{"compound": "MoN5Sc3", "space_group": "C2/m", "method": "r2SCAN meta-GGA", "atomic volume [Å³/atom]": 11.4}